Calculated properties

| Crystal | Space group | Case | Theory | Remark | Ionization energy [eV] |
|---|---|---|---|---|---|
| NdSb3Te6 | R-3m | (0001) surface | r2SCAN+rVV10 | 4f levels left out | 5.46 |
| GaPSZn | R3m, rhombohedral | (11-20) surface | r2SCAN+rVV10 | - | 5.89 |
| CsCuO | I4/mmm, tetragonal | (110) surface | r2SCAN meta-GGA | - | 2.20 |
| lanarkite-type MoO5Pb2 | - | (11-1) surface | r2SCAN meta-GGA | - | 5.26 |
| Ge3Mg2O8 | P4_332, cubic | (100) surface | r2SCAN meta-GGA | - | 6.78 |
| Gd2I2Sn | P-3m1, trigonal | (0001) surface | r2SCAN+rVV10 | - | 4.38 |
| T2-Al2C2Mg | - | (0001) surface | r2SCAN+rVV10 | - | 4.05 |
| 1T-SnSe2 | P-3m1 | (0001) surface | r2SCAN+rVV10 | - | 6.33 |